First-principles data

- NH2NH adsorbed on Mo(110) with a precoverage of 1.7 C6H6 nm⁻², lateral cell area: 1.75 nm²: rev-vdW-DF2 net charge of the adsorbed species by Bader analysis -0.55 e, work function change upon adsorption, ΔΦ -0.27 eV, top harmonic vibrational frequency of the adsorbed species 3311 1/cm